| Formula | Space group | Case | Functional | Remark | Substitution energy [eV] |
|---|---|---|---|---|---|
| NbIrZn | P-62m | Mg substituting for Zn, 1 in 9 | r2SCAN+SOC | doubtful: it includes the strain energy of another functional's geometry | 0.5 |